First-principles data

Q: What does SevenNet-0 (machine-learned potential) give for Hf2Zr4CP5 (P3m1)?
A: The average volume per atom is 17.4 Å³ per atom.